DFT results

Task: estimate the LAK on r2SCAN geometries result for an In atom (bonded to 5 O at 2.07 to 2.21 Å) in low-density a-InGaZnO4 model with ρ = 5.24 g·cm⁻³ (sample 2, generated by quenching, no defect introduced) (remark: such values missed their lab check, which had only other elements; a learned potential made the glass).
Answer: quadrupole coupling constant C_Q of ¹¹⁵In -100 MHz

Task: estimate the DFT-r2SCAN result for an In atom (bonded to 5 O and 1 H; to 6 O without the defect; 2.36 Å from the defect) at an O vacancy holding two H (charge +2; as one H on metal and a hydroxyl; the missing O was bonded to 4 In; nearest metals In at 2.0 Å, In at 2.1 Å, In at 2.4 Å, In at 2.6 Å and In at 3.5 Å) in indium zinc oxide (amorphous, 1 In per 1 Zn) (remark: such values missed their lab check, which had only other elements; a learned potential made the glass).
Answer: quadrupole coupling constant C_Q of ¹¹⁵In 235 MHz and electric-field-gradient (EFG) asymmetry η 0.85

Task: estimate the HSE06 on r2SCAN geometries result for an In atom (bonded to 5 O; 3.99 Å from the defect) at an O vacancy (charge +2; the missing O was bonded to 2 In and 2 Zn; nearest metals Zn at 1.9 Å, In at 2.2 Å, In at 2.3 Å, Zn at 2.5 Å and In at 3.6 Å) in amorphous In-Ga-Zn-O (In:Ga:Zn = 3:1:2) (remark: such values missed their lab check, which had only other elements; a learned potential made the glass).
Answer: quadrupole coupling constant C_Q of ¹¹⁵In -180 MHz

Q: What does LAK on r2SCAN geometries give for an In atom (bonded to 5 O at 2.05 to 2.15 Å) in amorphous In-Ga-Zn-O (In:Ga:Zn = 2:1:1) (sample 5, generated by quenching, no defect introduced) (remark: such values missed their lab check, which had only other elements; a learned potential made the glass)?
A: The quadrupole coupling constant C_Q of ¹¹⁵In is 168 MHz.

Task: estimate the r2SCAN with semicore states result for an In atom (bonded to 6 O at 2.08 to 2.48 Å) in amorphous In-Ga-Zn-O (In:Ga:Zn = 1:2:1) (sample 4, generated by quenching, no defect introduced) (remark: such values missed their lab check, which had only other elements; a learned potential made the glass).
Answer: quadrupole coupling constant C_Q of ¹¹⁵In 227 MHz

Q: What does LAK on r2SCAN geometries give for an In atom (neighbours O at 2.03, 2.15, 2.23 and 2.23 Å; H at 1.79 Å; nearest metal Zn at 2.87 Å; 1.79 Å from the defect) at an O vacancy holding one H (charge -1; as H on metal; the missing O was bonded to 4 In; nearest metals In at 1.9 Å, In at 2.2 Å, In at 2.3 Å, In at 2.7 Å and Zn at 2.9 Å) in indium zinc oxide (amorphous, 1 In per 2 Zn) (remark: such values missed their lab check, which had only other elements; a learned potential made the glass; it may ionize in a larger cell; metals trap two of the electrons, and in HSE06 such forms are almost never as stable as charge +1)?
A: The quadrupole coupling constant C_Q of ¹¹⁵In is -320 MHz and the electric-field-gradient (EFG) asymmetry η is 0.73.

Q: What does HSE06 on r2SCAN geometries give for an In atom (with a share of the trapped electrons; neighbours O at 2.09, 2.15, 2.34 and 2.37 Å; nearest metal Zn at 3.14 Å; 1.75 Å from the defect) at an O vacancy (charge 0; the missing O was bonded to 2 In and 1 Zn; nearest metals In at 1.7 Å, In at 1.9 Å, Zn at 2.1 Å, In at 3.4 Å and In at 3.5 Å) in amorphous In-Ga-Zn-O (In:Ga:Zn = 10:1:1) (remark: such values missed their lab check, which had only other elements; a learned potential made the glass; it may ionize in a larger cell)?
A: The quadrupole coupling constant C_Q of ¹¹⁵In is 226 MHz and the electric-field-gradient (EFG) asymmetry η is 0.59.

Task: estimate the LAK on r2SCAN geometries result for an In atom (bonded to 6 O; 3.20 Å from the defect) at interstitial H (charge -1; as H on metal; nearest metals Zn at 1.8 Å, In at 1.9 Å, Ga at 2.7 Å, In at 3.2 Å and Ga at 3.2 Å) in amorphous In-Ga-Zn-O (In:Ga:Zn = 1:3:2) (remark: such values missed their lab check, which had only other elements; a learned potential made the glass; usually not the lowest form at this charge).
Answer: quadrupole coupling constant C_Q of ¹¹⁵In -240 MHz

Q: What does DFT-r2SCAN give for an In atom (bonded to 6 O at 2.04 to 2.41 Å) in am-In2O3 (sample 1, generated by quenching, no defect introduced) (remark: such values missed their lab check, which had only other elements; a learned potential made the glass)?
A: The quadrupole coupling constant C_Q of ¹¹⁵In is -282 MHz and the electric-field-gradient (EFG) asymmetry η is 0.61.

Q: What does HSE06 on r2SCAN geometries give for an In atom (bonded to 5 O; 3.45 Å from the defect) at interstitial H (charge -1; as H on metal; nearest metals Zn at 1.6 Å, Zn at 1.7 Å, In at 2.7 Å, In at 3.4 Å and Ga at 3.6 Å) in amorphous In-Ga-Zn oxide (In:Ga:Zn = 5:1:6) (remark: such values missed their lab check, which had only other elements; a learned potential made the glass; usually not the lowest form at this charge; includes a lasting rearrangement of the glass)?
A: The quadrupole coupling constant C_Q of ¹¹⁵In is 385 MHz.

Q: What does HSE06 on r2SCAN geometries give for an In atom (bonded to 5 O; 3.86 Å from the defect) at an O vacancy holding two H (charge +2; as one H on metal and a hydroxyl; the missing O was bonded to 3 In; nearest metals In at 2.1 Å, In at 2.5 Å, Zn at 2.8 Å, In at 2.9 Å and Zn at 3.4 Å) in amorphous In-Ga-Zn oxide (In:Ga:Zn = 4:2:3) (remark: such values missed their lab check, which had only other elements; a learned potential made the glass)?
A: The quadrupole coupling constant C_Q of ¹¹⁵In is 172 MHz.

Q: What does r2SCAN with semicore states give for an In atom (bonded to 5 O at 2.05 to 2.29 Å) in amorphous In-Ga-Zn-O (In:Ga:Zn = 3:1:1) (sample 4, generated by quenching, no defect introduced) (remark: such values missed their lab check, which had only other elements; a learned potential made the glass)?
A: The quadrupole coupling constant C_Q of ¹¹⁵In is 264 MHz.

Task: estimate the HSE06 on r2SCAN geometries result for an In atom (bonded to 5 O and 1 H; to 6 O without the defect; 2.20 Å from the defect) at an O vacancy holding two H (charge +2; as one H on metal and a hydroxyl; the missing O was bonded to 1 In and 2 Ga; nearest metals Ga at 1.7 Å, Ga at 2.2 Å, In at 2.4 Å, In at 3.2 Å and Ga at 3.4 Å) in indium gallium oxide (amorphous, 3 In per 1 Ga) (remark: such values missed their lab check, which had only other elements; a learned potential made the glass; includes a lasting rearrangement of the glass).
Answer: quadrupole coupling constant C_Q of ¹¹⁵In 262 MHz

Task: estimate the DFT-r2SCAN result for an In atom (bonded to 5 O; to 6 O without the defect; 2.34 Å from the defect) at an O vacancy (charge 0; the missing O was bonded to 4 In; nearest metals In at 1.8 Å, In at 2.2 Å, In at 2.3 Å, In at 2.5 Å and In at 3.7 Å) in amorphous In-Ga-Zn-O (In:Ga:Zn = 5:1:3) (remark: such values missed their lab check, which had only other elements; a learned potential made the glass).
Answer: quadrupole coupling constant C_Q of ¹¹⁵In 290 MHz and electric-field-gradient (EFG) asymmetry η 0.48

Task: estimate the LAK on r2SCAN geometries result for an In atom (bonded to 5 O; to 6 O without the defect; 2.49 Å from the defect) at an O vacancy (charge 0; the missing O was bonded to 4 In; nearest metals In at 1.7 Å, In at 2.1 Å, In at 2.5 Å, In at 2.6 Å and Ga at 3.8 Å) in amorphous In-Ga oxide (In:Ga = 1:1) (remark: such values missed their lab check, which had only other elements; a learned potential made the glass; includes a lasting rearrangement of the glass).
Answer: quadrupole coupling constant C_Q of ¹¹⁵In 208 MHz